[r2SCAN+rVV10] cubic Cl6Rb2Se (Fm-3m, cubic): crystal density = 3.15 g/cm^3, formation energy ΔE_cp relative to the most competing phases = -103 meV/atom, atomization energy per atom = 2.77 eV/atom [measured: density = 3.07 g/cm³ (cubic I1_1)]
[GGA-PBE] tetragonal Lu3Zr (I4/mmm, tetragonal): crystal density = 9.46 g/cm^3, formation energy ΔE_cp relative to the most competing phases = 70 meV/atom, atomization energy per atom = 4.61 eV/atom, total density of states (TDOS) at E_F = 1.44 per eV per atom
[r2SCAN meta-GGA] tetragonal Cu4SbV (P4/mmm, tetragonal): crystal density = 8.76 g/cm^3, atomization energy per atom = 3.77 eV/atom, total density of states (TDOS) at E_F = 0.322 per eV per atom
[GGA-PBE] orthorhombic Au5Ba4Cs (Cmcm, orthorhombic): crystal density = 7.75 g/cm^3, formation energy ΔE_cp relative to the most competing phases = 42 meV/atom, atomization energy per atom = 2.98 eV/atom, total density of states (TDOS) at E_F = 0.68 per eV per atom
[r2SCAN+rVV10] trigonal Br3Cd2 (P-3m1, trigonal): crystal density = 4.83 g/cm^3, formation energy ΔE_cp relative to the most competing phases = 203 meV/atom, atomization energy per atom = 2.14 eV/atom
[r2SCAN+rVV10] orthorhombic B2Ir (Pmmn, orthorhombic): crystal density = 12.50 g/cm^3, atomization energy per atom = 6.84 eV/atom, total density of states (TDOS) at E_F = 0.26 per eV per atom
[r2SCAN meta-GGA] tetragonal B2HIr2K (I4mm, tetragonal): crystal density = 8.28 g/cm^3, atomization energy per atom = 5.35 eV/atom, total density of states (TDOS) at E_F = 0.09 per eV per atom
[rev-vdW-DF2] Sr2BiI2 (P-3m1): crystal density = 5.05 g/cm^3, formation energy ΔE_cp relative to the most competing phases = 118 meV/atom, total density of states (TDOS) at E_F = 0.44 per eV per atom
[r2SCAN meta-GGA] mertieite (Pd8Sb3): crystal density = 10.98 g/cm^3, formation energy ΔE_cp relative to the most competing phases = -7 meV/atom, atomization energy per atom = 4.13 eV/atom, total density of states (TDOS) at E_F = 0.35 per eV per atom
[r2SCAN meta-GGA] tetragonal IrSi3U (I4mm, tetragonal): crystal density = 9.96 g/cm^3, formation energy ΔE_cp relative to the most competing phases = -31 meV/atom, atomization energy per atom = 6.01 eV/atom, total density of states (TDOS) at E_F = 0.36 per eV per atom
[r2SCAN+U] trigonal Co3KO6 (P-31m, trigonal): crystal density = 3.98 g/cm^3, formation energy ΔE_cp relative to the most competing phases = 10 meV/atom
[r2SCAN meta-GGA] Cu2Zn8S9 (P3m1): crystal density = 4.32 g/cm^3, formation energy ΔE_cp relative to the most competing phases = 24 meV/atom, atomization energy per atom = 3.27 eV/atom
[r2SCAN meta-GGA] elpasolite Cs2KInF6 (Fm-3m): crystal density = 4.46 g/cm^3, formation energy ΔE_cp relative to the most competing phases = -39 meV/atom, atomization energy per atom = 4.01 eV/atom
[r2SCAN+rVV10] PbCuI3 (P3m1): crystal density = 6.11 g/cm^3, formation energy ΔE_cp relative to the most competing phases = 51 meV/atom, atomization energy per atom = 2.78 eV/atom
[GGA-PBEsol] BaPr4Ni5 (Cmcm): crystal density = 7.00 g/cm^3, total density of states (TDOS) at E_F = 0.99 per eV per atom
[r2SCAN meta-GGA] KLa2AgS4 (R3m): crystal density = 4.17 g/cm^3, formation energy ΔE_cp relative to the most competing phases = 40 meV/atom, atomization energy per atom = 4.81 eV/atom